DFT results

## NbNi9Si2 [P4/mmm], Sb substituting for Si, 1 in 8
r²SCAN results
substitutional energy: 1.64 eV

## tetragonal ordered In0.25Ga0.25Al0.5P [#82], Cd at the Al position (Cd_Al) (site 2 of 2), substitution level 1/10
PET-OMat-S (machine-learned potential) results
substitutional energy: 1.43 eV

## trigonal TaSi2 [#153], W at the Si position (W_Si), substitution level 1/18
SevenNet-0 (machine-learned potential) results
substitutional energy: 0.99 eV

## triclinic Zn7S6Te [#1], Cl at the S position (Cl_S) (site 5 of 6), substitution level 1/12
optB88-vdW results
remark: doubtful: it includes the strain energy of another functional's geometry
substitutional energy: 1.43 eV

## cubic Fe2AlGe [#225], Si at the Ge position (Si_Ge), substitution level 1/8
GGA-PBEsol results
substitutional energy: -0.98 eV

## orthorhombic ordered In0.5Ga0.5P0.25Sb0.75 [#38], Ge at the Ga position (Ge_Ga) (next to 4 Sb), substitution level 1/8
PET-OMat-S (machine-learned potential) results
substitutional energy: 0.54 eV

## Bi3Te2S [P-3m1], Al substituting for Bi (next to 3 S), 1 in 18
PET-OMAD-S (machine-learned potential) results
remark: doubtful: it includes the strain energy of another functional's geometry
substitutional energy: -0.62 eV

## hexagonal HfW2 [#194], Mn at the W position (Mn_W) (6-fold site), substitution level 1/24
r²SCAN results
substitutional energy: 0.41 eV